{"formula": "SiF4 adsorbed on Si-terminated IrSi(011) (axes b < a < c) precovered with 5.1 Cl per nm²", "case": "1.57 nm² cell", "xc": "rev-vdW-DF2", "net atoms-in-molecules (AIM) charge of the adsorbate [e]": -0.04, "ΔΦ_ads [eV]": 0.03, "highest harmonic vibrational frequency of the adsorbate [1/cm]": 983}
{"formula": "H at an interstitial site in amorphous In-W oxide (In:W = 14:1 at. ratio)", "case": "156-atom model no. 2, E_F = E_CBM, chemical potential from ½H₂", "xc": "HSE06 (relaxed in HSE06)", "remark": "a learned potential made the glass; not checked against measurements; includes a lasting rearrangement of the glass", "formation energy of a hydroxyl with two nearby trapped electrons at the most stable site in charge state -1 [eV]": 0.09}
{"formula": "slab model of the orthorhombic Pca21 Hf₀.₅Zr₀.₅O₂ (100) surface (free-standing, 6 cation layers)", "case": "polar axis: c, ordering: alternate Hf and Zr planes, adsorbate loading per face: 1 NH₃ per 26 Å²", "xc": "r²SCAN on r²SCAN+rVV10 geometries", "remark": "not checked against measurements; the bare film is only metastable", "adsorption energy per NH₃ relative to the bare film (negative if favorable) [eV]": -1.132}
{"formula": "SiH₂I_ad on the Si termination of tetragonal MoSi₂(112) already bearing F adatoms at an areal density of 14.5 nm⁻²", "case": "surface cell area 1.24 nm²", "xc": "optB88-vdW//rev-vdW-DF2", "remark": "the same calculation in rev-vdW-DF2 missed its lab check on clean surfaces; the surface itself rearranges; the layer rearranges into a higher form than its reference, and a lower one may exist; the layer has a lower arrangement that the search missed; may include a further rebuilding of the surface", "ΔE_f (vs. SiH₄(g), HI(g), H₂(g)) [eV]": -0.83, "adsorption energy relative to that on the clean surface (positive = destabilized) [eV]": 0.94}
{"formula": "rutile TiO2", "sg": "P42/mnm", "case": "Fe on Ti's site, net spin 4 μB at charge +2 and 3 μB at charge +1", "xc": "HISS", "remark": "one charge is never the lowest (negative U); the spin is unsure; a lower electronic state was found; the carrier changes its orbital on the way; depends on the cell's size; the host also self-traps holes; such barriers missed their lab check, and real ones can be far lower", "E_b (Marcus), hole capture, q = +1 [eV]": 0.02}
{"formula": "the aqueous oxidation of the Si-Si bond of Si(NH2)3-SiH3 (a cluster model of silicon-rich nitride) by HO2⁻", "case": "3 further explicit waters, etchant at 1 mol/L, multistep oxidation", "xc": "ωB97M-V/SMD//B3LYP-D4", "remark": "this method missed its lab check; the change with temperature is unreliable", "Gibbs energy of activation at 80 °C taken as the largest increase from the reactants or any preceding minimum [kJ mol⁻¹]": 48.4, "lg(k/s⁻¹) per bond from Eyring theory at 80 °C and c(etchant) = 1 mol/L": 5.7}
{"formula": "trigonal tantalum hemicarbide", "sg": "P-3m1, No. 164", "case": "tin diffusing interstitially", "xc": "DFT-r2SCAN", "remark": "not checked against measurements", "migration energy in the (001) plane [eV]": 3.07, "upper bound on the barrier to 3D long-range migration, E_m [eV]": 3.90, "formation energy of the highest transition state for Sn migration, referenced to bulk Sn [eV]": 12.16}
{"formula": "individual palladium adatom on the surface of monolayer 1T-HfS₂", "xc": "transition-state theory on rev-vdW-DF2 with r²SCAN+rVV10's prefactor", "remark": "the same calculation in r2SCAN+rVV10 missed its lab check on barriers", "surface-diffusion hop rate per path, lowest-barrier direction, 25 °C [s⁻¹]": 24, "surface-diffusion hop rate per path, lowest-barrier direction, 100 °C [s⁻¹]": 4100, "surface-diffusion hop rate per path, lowest-barrier direction, 250 °C [s⁻¹]": 1.4e+06, "surface-diffusion hop rate per path, lowest-barrier direction, 400 °C [s⁻¹]": 3.6e+07}
{"formula": "(110) surface of germanium with every outermost atom terminated by a single hydrogen atom", "case": "etch step (*Ge)(*GeH)2GeF + HCl(g) → (*GeH)2GeClF + *GeH (HCl breaking the Ge-Ge back bond), 1.36 nm² surface cell", "xc": "transition-state theory on RPBE//r²SCAN+rVV10", "remark": "r2SCAN+rVV10 missed its lab check on barriers", "base-10 logarithm of the reaction rate in s⁻¹ per unoccupied site, starting from the gaseous reactant at 1 Torr and 25 °C": -28.5, "base-10 logarithm of the reaction rate in s⁻¹ per unoccupied site, starting from the gaseous reactant at 1 Torr and 250 °C": -14.8, "base-10 logarithm of the reaction rate in s⁻¹ per unoccupied site, starting from the gaseous reactant at 1 Torr and 600 °C": -7.4}
{"formula": "O at an interstitial site in amorphous In-Ga oxide (In:Ga = 1:5 at. ratio)", "case": "site where the 0 charge state forms a peroxide anion, each O coordinated to two Ga, at 2.00 and 2.09 Å for one O and 1.87 and 1.99 Å for the other", "xc": "DFT-r2SCAN", "remark": "a learned potential made the glass; not checked against measurements, and a related check on crystals missed; one site in one model; includes a lasting rearrangement of the glass", "(−2/0) defect level above the top of the valence band [eV]": 0.94}
{"formula": "N₂O adsorbed on CO-precovered Ru(0001) with 9.8 CO per nm²", "case": "surface cell area 1.02 nm²", "xc": "r²SCAN+rVV10//rev-vdW-DF2", "remark": "the same calculation in rev-vdW-DF2 missed its lab check on clean surfaces; an adsorbed state may be short-lived", "adsorption energy relative to that on the clean surface (positive = destabilized) [eV]": 0.54}
{"formula": "tin-doped HfO₂ in the polar Pca2_1 phase, Sn on 6.25% of cation sites", "case": "(001) film, -2% biaxial strain, one Hf₃₀Sn₂O₆₄ SQS, lowest-barrier unconstrained switching path found, 32 f.u.", "xc": "DFT-r2SCAN", "remark": "not checked against measurements; the path passes a structure below both polar states", "switching barrier E_b [meV per formula unit]": 33.5}
{"formula": "AlAs (space group F-43m) doped with 3.4×10²⁰ cm⁻³ S occupying 1.56% of the As sublattice", "case": "regularly spaced neutral dopants, constrained to the pristine r2SCAN cell, no SO coupling", "xc": "DFT-r2SCAN", "remark": "the same calculation in HSE06 missed its lab check", "Fermi level with the valence band maximum set to zero [eV]": 2.013, "optical effective mass of the conduction electrons [m_0]": 0.378, "bare plasma energy [eV]": 1.12}
{"formula": "a-GaZnO (Ga:Zn = 1:1)", "case": "Zn atom (bonded to 4 O; 2.72 Å from the defect) at interstitial H (charge -1; as a hydroxyl; nearest metals Zn at 2.4 Å, Zn at 2.5 Å, Ga at 2.6 Å, Zn at 2.7 Å and Ga at 2.9 Å)", "xc": "HSE06 on r²SCAN geometries", "remark": "such values missed their lab check; a learned potential made the glass; metals trap two of the electrons", "nuclear quadrupole coupling constant C_Q of ⁶⁷Zn [MHz]": 18.9}
{"formula": "bare In0.5Ga0.5As(110)", "case": "C atom (bonded to O, and to Ga of the surface) of intact adsorbed CO, coverage 0.69 per nm²", "xc": "r²SCAN on r²SCAN+rVV10 geometries", "remark": "the alloy is an ordered stand-in; less sure, as electrons probably drifted into a level that the hole pulls down", "atoms-in-molecules (AIM) charge on C with the core vacancy present and its charge counted [e]": 0.47, "Bader electrons gained by the adsorbate upon core-hole creation (overestimates the charge transfer)": 0.94}
{"formula": "amorphous indium gallium zinc oxide with an atomic ratio of In:Ga:Zn = 2:1:1", "case": "O atom (bonded to 3 In and 1 Ga; 3.81 Å from the defect) at an O vacancy (charge 0; the missing O was bonded to 1 In and 2 Ga; nearest metals In at 1.6 Å, Ga at 1.7 Å, Ga at 2.2 Å, Zn at 3.4 Å and Zn at 3.5 Å)", "xc": "DFT-r2SCAN", "remark": "not checked against measurements; a learned potential made the glass; with the core hole its sign may differ", "initial-state O 1s core-level binding energy shift relative to the O average in the defect-free film [eV]": 0.02, "defect-induced initial-state shift in the O 1s binding energy of the same atom [eV]": -0.10}
{"formula": "clean Ir(111)", "case": "C atom (in C7H9; bonded to 3 C, and to Ir of the surface) of the adsorbed product of the step Ru(EtCp)2 → Ru(EtCp)* + EtCp*, adsorbed at an areal density of 0.98/nm²", "xc": "RPBE ΔSCF on r²SCAN+rVV10 geometries", "remark": "its lab check passed, but had no case like this; the product may have lower forms", "binding energy of the C 1s photoemission line (zero at the Fermi level, calibrated using one measured line) [eV]": 284.37}
{"formula": "cyclo[CH₂CH₂CH₂CHCH]* → cyclo[CH₂CH₂CHCHCH]* + H* on the Si-terminated ZrSi₂(021) surface (axes c < a < b)", "xc": "rev-vdW-DF2", "remark": "not checked against measurements", "reaction energy E_rxn, non-interacting separate adsorbates [eV]": 0.05}
{"formula": "(Mg, La) co-substituted perovskite SrZrO₃ (1 Mg on Zr sites and 2 La on Sr sites per 8 formula units)", "case": "zero-stress geometry in P1, lowest-energy atomic arrangement found, axes chosen so that a_pc ≤ b_pc ≤ c_pc", "xc": "PBEsol on r²SCAN+rVV10 geometries", "remark": "not checked against measurements", "average Born effective charge of O along the a axis [e]": -2.70, "average Born effective charge of O along the b axis [e]": -2.74, "mean oxygen Born dynamical charge along c [e]": -2.74}
{"formula": "a-InZnO (In:Zn = 2:1)", "case": "O atom (bonded to 2 In and 2 Zn; 3.09 Å from the defect) at interstitial H (charge -1; as a hydroxyl; nearest metals In at 2.4 Å, In at 2.5 Å, Zn at 2.6 Å, In at 2.7 Å and In at 2.8 Å)", "xc": "DFT-r2SCAN", "remark": "not checked against measurements; a learned potential made the glass; it may ionize in a larger cell; metals trap two of the electrons, and in HSE06 such forms are almost never as stable as charge +1; includes a lasting rearrangement of the glass; without the cell's charged background, about 0.2 eV higher per unit of positive charge; with the core hole its sign may differ", "initial-state O 1s core-level binding energy shift relative to the O average in the defect-free film [eV]": 0.28, "defect-induced initial-state shift in the O 1s binding energy of the same atom [eV]": -0.10}
{"formula": "Y at the Σ5 (210)[001] symmetric tilt grain boundary in bcc Mo", "case": "one solute atom per 0.89 nm²", "xc": "DFT-PBEsol", "remark": "only its sign in r2SCAN was checked against measurements", "change in Griffith work of interfacial separation per solute atom (Rice-Wang, negative if embrittling), solute kept at the site where cleavage finds it [eV]": -0.95}
{"formula": "thermal ALD of copper on Cu(111) with [CuCl]3 as the precursor and B₂H₆ as the co-reactant", "case": "doses: 10 Pa for 2 s then 100 Pa for 10 s, with 5 s purges", "xc": "a mean-field microkinetic model on rev-vdW-DF2 (worse than guessing on published processes)", "remark": "this model missed its lab check; growth may be false or begin too cold, as the functionals may put it too far downhill; self-limited growth, with solid B favoured", "net Cu atom uptake per ALD cycle at 200 °C [atoms/nm²]": 6.8, "net Cu atom uptake per ALD cycle at 400 °C [atoms/nm²]": 8.1}
{"formula": "cubic cobalt disilicide", "sg": "Fm-3m, No. 225", "case": "cleavage along a (111) plane doped with Al at Co sites, CaF2-type structure, Al areal density 2.05 nm⁻² or 1 per 4 in-plane primitive cells, neutral supercell, cut between layers spaced 1.53 Å, Si outermost on both faces", "xc": "DFT-r2SCAN", "unrelaxed cleavage energy at full separation [J/m²]": 3.259}
{"formula": "OH⁻ attack on a Ge(OH)₃-OGe(OH)₃ cluster representing GeO₂ with Ge–O bond rupture in aqueous medium", "case": "1 extra explicit H2O, 1 M etchant, associative mechanism", "xc": "LC-ωPBE-D3(BJ)/SMD//B3LYP-D4", "remark": "this method missed its lab check; the change with temperature is unreliable; with so few waters the barrier may be far off", "lg(k/s⁻¹) per bond from Eyring theory at 80 °C and c(etchant) = 1 mol/L": 7.6}